First-principles data

Compound & Symmetry & Method & Remark & Effective mass of electrons [mₑ] \\
\hline
Pb3Zn3Se4Te2 & P3m1, No. 156 & PBEsol & doubtful: the gap is so narrow that the bands may be inverted & 0.58 \\
ordered Mg0.25Zn0.75S0.5Se0.5 & Fmm2, No. 42 & PBEsol & - & 0.15 \\